With PBEsol on HSE06 geometries, we obtain for the N–Mg complex (N_O–Mg_Si) in alpha-quartz O2Si (charge -1, spin 1, about C1 symmetry, nucleus: O with 2 Si at 1.60 to 1.61 Å, 2.7 Å from the atom with the most spin) an isotropic ¹⁷O hyperfine coupling a of -4.92 MHz, an axial ¹⁷O hyperfine coupling b (A∥ = a + 2b) of -2.11 MHz, a quadrupole coupling eQVzz/h of ¹⁷O of -4.88 MHz and a net spin on the atom (in its Voronoi cell) of 0.029 electrons.
Calculations on La on the Hf site (La_Hf) in monoclinic HfO2 (charge +1, spin 1, about C1 symmetry, nucleus: O with 1 O at 2.10 Å and 4 Hf at 2.20 to 2.45 Å, 2.1 Å from the atom with the most spin) with DD-PBE0 on HSE06 geometries (remark: a lower, rearranged state exists) yield an isotropic ¹⁷O hyperfine coupling a of -35.7 MHz, an axial ¹⁷O hyperfine coupling b (A∥ = a + 2b) of -36.1 MHz, a quadrupole coupling eQVzz/h of ¹⁷O of -7.05 MHz and a net spin on the atom (in its Voronoi cell) of 0.444 electrons.